DFT results

Formula, Space group, Case, Theory, Density of electronic states g(E) within roughly 0.2 eV on either side of the Fermi level [states/eV per atom]
SrCa5Zn6, Cmmm, "(010) surface, 7.8 Å film", rev-vdW-DF2, 0.900